First-principles data

When VGaO3 [R-3, no. 148] is calculated with r²SCAN, the mean atomic volume is 9.9 Å3/atom. When NbOs3 [Pm-3m, no. 221] is calculated with N12, the mean atomic volume is 14.6 Å3/atom.